vapor-phase ligand metathesis of Nb(CH3)3Cl2 with AlH3 giving NbH(CH3)3Cl and AlH2Cl / collision-limit rate theory on PW6B95-D3(BJ)//ωB97X-D3(BJ) (remark: not checked against measurements; no saddle was found, and the real rate may be far lower) / log10 of an upper bound on the rate constant in cm³ molecule⁻¹ s⁻¹ (100 °C, high-pressure limit) -9.5 / log10 of an upper bound on the rate constant in cm³ molecule⁻¹ s⁻¹ (200 °C, high-pressure limit) -9.4 / log10 of an upper bound on the rate constant in cm³ molecule⁻¹ s⁻¹ (300 °C, high-pressure limit) -9.3 / log10 of an upper bound on the rate constant in cm³ molecule⁻¹ s⁻¹ (400 °C, high-pressure limit) -9.3
OH⁻-induced Si–Si cleavage of Si(SiH3)2(OH)-SiH3 in water (cluster model for Si), 1 further explicit water, etchant at 1 mol/L, associative path / DLPNO-CCSD(T)/CBS//B3LYP-D4 plus ωB97M-V/SMD solvation (remark: this method missed its lab check; with so few waters the separated reactants lie too high, so the etchant seems too reactive) / Gibbs energy of the reactant complex relative to the separated reactants (25 °C) -40.3 kJ/mol / Gibbs energy of the first transition state relative to the separated reactants (Si-O forms and H transfer, 25 °C) 24.2 kJ/mol / Gibbs energy of the first intermediate relative to the separated reactants (adduct, 25 °C) -13.1 kJ/mol / Gibbs energy of the second transition state relative to the separated reactants (Si-Si breaks, 25 °C) 3.6 kJ/mol / Gibbs energy of the second intermediate relative to the separated reactants (with the bond broken and a new group on the center, 25 °C) -18.9 kJ/mol / Gibbs energy of the third transition state relative to the separated reactants (H transfer, 25 °C) -9.3 kJ/mol
zinc-blende SiGe, interstitial Zn, ordered alloy, lowest-energy configuration along the migration path / hybrid DFT (HSE06) (remark: a rival form or path lies close; not checked against measurements) / isotropic principal value of the elastic dipole (positive if it expands the crystal) (charge +2, Fermi level at the valence band top) 7.4 eV
hydroxylated (-111) surface of monoclinic ZrO2 with 4.5 bridging OH groups per nm², surface O atom (bonded to 2 H and Zr; donating an H bond to S; 1.0 Å above the adsorbate-free surface's top heavy atom) beside reacted EtSH (split into C2H5S (on Zr) and H (on O)), 0.75 nm⁻² coverage / r²SCAN on r²SCAN+rVV10 geometries (remark: other products may be lower) / Bader charge of O (ground state) -1.33 e / Bader charge of O (with the core hole, counting its charge) -0.89 e